Ta(CH₃)Cl₂(ads) → TaCl₂(ads) + CH₃(ads) on Al₃Ta(110) with Al termination
functional: RPBE//rev-vdW-DF2
remark: this method puts whole depositions too far uphill
reaction energy for separately adsorbed reactants and products: -0.09 eV

the reaction SiH3SiH* → SiH3* + SiH* on Si-terminated PtSi(011) (axes b < a < c)
functional: r²SCAN+rVV10//rev-vdW-DF2
remark: not checked against measurements
reaction energy for separately adsorbed reactants and products: -0.57 eV

the reaction CH3C(O)CH2O* → CH3C(CH2)O* + O* on Cu(111)
functional: rev-vdW-DF2
remark: not checked against measurements
reaction energy for separately adsorbed reactants and products: 0.24 eV

reaction Co(iPr-amd)2* → Co(CH3CH(CH2)NC(CH3)NCH(CH3)CH3)(iPr-amd)* + H* on Al/Co-terminated CoAl(110), iPr-amd: N,N'-diisopropylacetamidinate
functional: optB88-vdW//rev-vdW-DF2
remark: this method puts whole depositions too far uphill; the program warned about an electronic state
reaction energy for separately adsorbed reactants and products: -0.88 eV

the reaction HfHNCl* → HfNCl* + H* on Hf/N-terminated HfN(100)
functional: r²SCAN+rVV10//rev-vdW-DF2
remark: this method puts whole depositions too far uphill; the program warned about an electronic state
reaction energy for separately adsorbed reactants and products: 0.57 eV

the reaction CH3N(CH2)CH3* → CH3N(CH)CH3* + H* on Ir(111)
functional: rev-vdW-DF2
remark: not checked against measurements
reaction energy for separately adsorbed reactants and products: -0.26 eV

amorphous MoO₃ slab with a surface OH density of 4.1 per nm², modeling the native oxide on molybdenum, reaction Hf(OiPr)4 → Hf(OiPr)3* + OiPr* (Hf(OiPr)4 = tetraisopropoxohafnium), lateral cell area: 1.46 nm²
functional: HSE06-D3(BJ)//r²SCAN+rVV10
remark: not checked against measurements; one patch of a glass that a learned potential made
ΔE_r for forming the adsorbed products from the non-interacting reactants: -1.82 eV

splitting of Co(CO)₂* into co-products Co(CO)* and CO* on the (0001) face of cobalt
functional: r²SCAN+rVV10//rev-vdW-DF2
remark: this method puts whole depositions too far uphill
reaction energy for separately adsorbed reactants and products: 0.16 eV